Compound & Space group & Functional & Average C-site bond length (6 nearest neighbors) [Å] \\
\hline
SnTi$_{5}$C$_{6}$ & No. 12 & DFT-PBE & 2.207 \\